Calculated properties

reaction of adsorbed cyclo[C(CHCH)CCHCHCH] with adsorbed O to adsorbed cyclo[C(CHC)CCHCHCH] and OH on Rh(211); optB88-vdW//rev-vdW-DF2 (remark: the same calculation in rev-vdW-DF2 missed its lab check); activation energy E_a (reference: reactants adsorbed separately) 0.99 eV